Computed values

At the LAK on r2SCAN geometries level, Zn2SnO4 (P4122) with W on 25% of the Sn sites (3.1×10²¹ cm⁻³) (periodic array of neutral dopants, at the undoped r2SCAN lattice, no spin-orbit coupling) (remark: the same calculation in HSE06 missed its lab check; dopant states pin the Fermi level, so the carrier count is an estimate) shows a Fermi level position above the VBM of 2.763 eV and a doping-induced increase in optical bandgap of 0.489 eV. At the rev-vdW-DF2 level, the band of the symmetric C-H stretch of CH3 bonded to Al and Ru (one mode per cell) at the reacting site after the step AlMe3 → AlMe2* + Me* on Ru(0001) with no preadsorbed species (1.0 nm² cell) (remark: the product may have lower forms) shows a mean length of the bonds involved in the stretch of 1.110 Å. At the harmonic transition-state theory on r2SCAN+rVV10//rev-vdW-DF2 level, the reaction Mo(NH2)I4* → Mo(HI)(NH)I3* on Mo/N-terminated β-Mo2N(001) (remark: the same calculation in rev-vdW-DF2 missed its lab check on barriers; close to its periodic image, so may depend on the cell's size; only an estimate, as no saddle converged) shows a log10 of the forward rate constant in s⁻¹ at 200 °C of -4.3, a log10 of the forward rate constant in s⁻¹ at 300 °C of -0.9 and a log10 of the forward rate constant in s⁻¹ at 400 °C of 1.4. At the HSE06 level, the Ta(Hf)-Sr(Hf) complex in ordered Hf0.5Zr0.5O2 [No. 7] (polar orthorhombic phase, Hf and Zr in alternate (001) planes, charge 0, spin 1/2, about C1 symmetry, nucleus: Zr with 7 O at 2.01 to 2.33 Å, 2.1 Å from the atom with the most spin) (remark: this charge is never the stable one; the isotropic part lacks core polarization) shows an axial hyperfine parameter b of ⁹¹Zr (defined by A∥ = a + 2b) of 0.87 MHz. At the r2SCAN ΔSCF level, the F(O)-C(O) complex in α-aluminium oxide (charge -3, atom: Al with 1 F at 1.89 Å, 2 O at 1.89 to 1.96 Å and 1 C at 2.07 Å, part of the defect) (remark: such values missed their lab check, which had only other elements) shows a change in aluminum 2p binding energy from its perfect-crystal value of -2.77 eV, an initial-state Al 2p binding-energy shift with respect to the pristine crystal of -2.07 eV and a ΔEB(Al 2p) due to final-state effects (vs. the pristine host) of -0.70 eV. According to r2SCAN, F_i in a-Ga-Zn-O (Ga:Zn = 1:1) (at a site where it rests at charge -1 as a fluoride ion, with F bonded to Zn at 1.94 Å, Zn at 1.99 Å, Fermi level at the conduction band minimum, against ½F2) (remark: a learned potential made the glass; not checked against measurements; one site in one model; includes a lasting rearrangement of the glass) has a defect formation energy, q = -1 of -3.64 eV. According to r2SCAN, Na substituting for Zn at a c-type threading screw dislocation (TSD) in hexagonal zinc monoxide [No. 186] (Burgers vector [0001], line along [0001], lowest core structure found, one defect per 10.4 Å of line) has a dNN(Na) at the dislocation core, q = -1 of 2.37 Å, a Loewdin partial charge of the sodium atom at the dislocation core, for overall defect charge -1 of 0.69 e, a distance of the lowest-energy site from the dislocation core centre, charge state -1 of 1.9 Å and an excess Voronoi volume of its most stable site in the clean dislocation core, for charge state -1 of 7.7 %. According to r2SCAN+rVV10, O2/SiO2 (single molecule on a pristine free-standing hexagonal bilayer) (at the transition state for passing through) has a hole widening, mean in-plane move of the nearest O atoms away from the penetrating species of 0.04 Å and a hole widening, mean in-plane move of the nearest Si atoms away from the penetrating species of 0.02 Å. According to DD-PBE0 + transition-state theory with r2SCAN prefactors, interstitial H in amorphous In-Ga-Zn oxide (In:Ga:Zn = 1:2:1) (171-atom sample no. 8) (remark: a learned potential made the glass; the activation energy is too high, to judge by measurements) has a log D (base 10, D in cm²/s) for the +1 charge state at 100 °C of -20.8, a log D (base 10, D in cm²/s) for the +1 charge state at 200 °C of -16.7, a log D (base 10, D in cm²/s) for the +1 charge state at 300 °C of -14.0 and a log D (base 10, D in cm²/s) for the +1 charge state at 400 °C of -12.1. According to ωB97M-V/SMD//B3LYP-D4, the aqueous cleavage of the Si-O bond of Si(OH)3-OB(OH)3⁻ (a cluster model of borosilicate glass) by OH⁻ with N(CH3)4⁺ (3 further explicit waters, etchant at 1 mol/L, its parts already together, associative path) (remark: this method missed its lab check) has a ΔGRC relative to isolated reactants (T = 25 °C) of -15.6 kJ/mol, an activation free energy ΔG‡ from the isolated reactants to TS1 at 25 °C (H transfer with formation of the Si-O bond) of 48.5 kJ/mol, a Gibbs free energy of the intermediate (adduct) relative to the separated reactants at 25 °C of 28.0 kJ/mol, a Gibbs free energy of TS2 (Si–O bond cleavage with H transfer) relative to the separated reactants at 25 °C of 43.6 kJ/mol and a Gibbs free energy change from the separated reactants to the product complex at 25 °C of -5.9 kJ/mol. At the r2SCAN level, Mo at the coincidence interface of Rh(111) with N-terminated TiN(111) (most stable site, one solute atom per 1.00 nm², matched at 16:13 surface cells, rotated by 13.9°, TiN strained by -0.4% and -0.4%) (remark: an idealized interface, with no sites tried inside the TiN) shows a shortest Mo-N distance from the solute of 2.07 Å, a shortest Mo-Rh distance from the solute of 2.61 Å, a q_Bader of the Mo solute of 1.39 e, a Hirshfeld magnetic moment of the molybdenum solute of 0.00 Bohr magnetons and a Voronoi volume of the Mo solute of 12.2 Å3. At the HISS level, the H(i) defect in zinc telluride (net spin 0 μB at charge +1 and 1 μB at charge 0) (remark: one charge is never the lowest (negative U); this method missed its lab check) shows a (0/+) level relative to the valence band maximum of 1.79 eV and a donor ionization energy (0/+) of 0.83 eV. According to LAK on r2SCAN geometries, an O atom (bonded to 3 In and 1 Zn; 3.91 Å from the defect) at an O vacancy holding one H (charge -1; as H on metal; the missing O was bonded to 3 In and 1 Zn; nearest metals In at 2.0 Å, Zn at 2.2 Å, In at 2.3 Å, In at 2.3 Å and Ga at 3.0 Å) in amorphous In-Ga-Zn oxide (In:Ga:Zn = 3:1:1) (remark: such values missed their lab check; a learned potential made the glass; it may ionize in a larger cell; metals trap two of the electrons, and in HSE06 such forms are almost never as stable as charge +1; includes a lasting rearrangement of the glass) has a NQCC C_Q for ¹⁷O of -0.77 MHz. According to rev-vdW-DF2, a single Ti adatom on uncoated RuAl(110) has a nearest-neighbor Ru distance at the lowest-energy site of 2.26 Å, a height h at the preferred adsorption site, above the top atom of the clean surface of 1.71 Å, a Bader charge in the ground-state adsorption site of 0.82 e and an abs(ms) of the adatom from Hirshfeld partitioning, lowest-energy adsorption site of 0.00 Bohr magnetons. According to r2SCAN, Sn solute atom at a CSL interface of Mo(110) and Ru(0001) (one solute atom per 1.05 nm², matched at 15:16 surface cells, rotated by 24.7°, Ru strained by 3% and 0.9%) (remark: not checked against measurements; an idealized interface, with no sites tried inside the Ru) has a solute binding energy at the most stable site relative to a substitutional site in bulk Mo, negative if bound of -0.47 eV. At the rev-vdW-DF2 level, the band of the bend of GeH bonded to three Ge (one mode per cell) at the reacting site after the step SiH2Cl2(g) → SiHCl2* + H* (at the two atoms of one dimer (bare Ge and bare Ge)) on clean, 2×1-reconstructed (001) face of germanium (2.6 nm² cell) (remark: the product may have lower forms) shows a vibrational frequency in the harmonic approximation of 514 cm-1.